According to r2SCAN meta-GGA, Cu$_6$LaSi$_2$ (P4/mmm, no. 123) has a mass density of 7.28 g/cm^3, an energy above the lowest-energy combination of other phases of 47 meV/atom, a crystal binding energy relative to isolated atoms of 4.37 eV per atom and an electronic density of states at the Fermi level N(E$_F$) of 0.37 per eV per atom.
According to r2SCAN meta-GGA, SnCuLi$_2$ (F$\bar{4}$3m, no. 216) has a mass density of 5.31 g/cm^3, an energy above the lowest-energy combination of other phases of -11 meV/atom, a crystal binding energy relative to isolated atoms of 2.90 eV per atom and an electronic density of states at the Fermi level N(E$_F$) of 0.25 per eV per atom.
At the r²SCAN+rVV10 level, ZnBaSbF (P4/nmm, no. 129) shows a mass density of 6.02 g/cm^3, an energy above the lowest-energy combination of other phases of -27 meV/atom, a crystal binding energy relative to isolated atoms of 3.93 eV per atom and an electronic density of states at the Fermi level N(E$_F$) of 0.07 per eV per atom.
According to r2SCAN meta-GGA, PbHf$_3$O (Cmcm, no. 63) has a mass density of 13.96 g/cm^3, an energy above the lowest-energy combination of other phases of 201 meV/atom, a crystal binding energy relative to isolated atoms of 6.02 eV per atom and an electronic density of states at the Fermi level N(E$_F$) of 0.51 per eV per atom.